Calculated properties

| Crystal | Space group | System | Theory | Result |
|---|---|---|---|---|
| Sc4Ga3N7 | Immm | - | r2SCAN | formation enthalpy -1.29 eV/atom |
| Nb2Mn | I4/mmm | - | PBEsol | average DOS within approximately ±0.2 eV of the Fermi level 0.544 states/eV per atom; avg. Fermi velocity vF 5.611 10⁵ m/s; modulus of rigidity (Hill average) 68.89 GPa; polycrystalline Young's modulus (Hill) 186.8 GPa; C11 346.3 GPa; C12 158.3 GPa |
| Cu₂LuTe₄Y | P2/m, No. 10 | - | RS-DDH+SOC | calculated Eg^dir 0.895 eV |
| CdSeTe₃Zn₃ | Amm2, No. 38 | +1% biaxial (010) strain at constant perpendicular cell length | r2SCAN | calculated Eg^dir 1.259 eV |